Computed values

Task: estimate the r2SCAN + dilute-defect thermodynamics with r2SCAN vibrations result for Ti vacancy in Al2Ti in Cmmm (with the a axis shorter than b) (remark: this method missed its lab check on diffusion in compounds; uses lower magnetic states in which it wasn't relaxed).
Answer: log10 of the equilibrium defect concentration per lattice site at 400 °C in the stoichiometric crystal -10.5, log10 ceq (per lattice site) at 400 °C, Al-rich by 0.2 at.% -6.7 and log10 ceq (per lattice site) at 400 °C, Ti-rich by 0.2 at.% -14.4

Task: estimate the PBEsol + dilute-defect thermodynamics with r2SCAN vibrations result for Al_Ni–Ni_i defect pair in nickel monoaluminide in Pm-3m (lowest-energy structure identified) (remark: not checked against measurements).
Answer: log10 of the equilibrium defect concentration per lattice site at 400 °C in the stoichiometric crystal -34.9, log10 ceq (per lattice site) at 400 °C, Al-rich by 0.2 at.% -31.9 and log10 ceq (per lattice site) at 400 °C, Ni-rich by 0.2 at.% -36.3

Task: estimate the r2SCAN + dilute-defect thermodynamics with r2SCAN vibrations result for a copper-on-aluminum antisite defect (Cu_{Al}) in Cu2Al3 intermetallic in P-3m1 (mult. 2, site sym. 3m.) (remark: not checked against measurements).
Answer: log10 of the equilibrium defect concentration per lattice site at 400 °C in the stoichiometric crystal -2.8, log10 ceq (per lattice site) at 400 °C, Al-rich by 0.2 at.% -3.0 and log10 ceq (per lattice site) at 400 °C, Cu-rich by 0.2 at.% -2.7

Q: What does r2SCAN + dilute-defect thermodynamics with r2SCAN vibrations give for Si vacancy in Ru2Si in Pnma (remark: this method missed its lab check on diffusion in compounds)?
A: The log10 of the equilibrium defect concentration per lattice site at 400 °C in the stoichiometric crystal is -19.4, the log10 ceq (per lattice site) at 400 °C, Ru-rich by 0.2 at.% is -16.2 and the log10 ceq (per lattice site) at 400 °C, Si-rich by 0.2 at.% is -22.6.